{"compound": "behierite (BTaO4)", "method": "DFT (PBEsol)", "remark": "without LO-TO splitting", "top zone-centre optical mode [cm-1]": 986}
{"compound": "VAlB", "space_group": "Cmcm, no. 63", "method": "DFT (r2SCAN)", "cell volume per atom [Å³ per atom]": 10.8}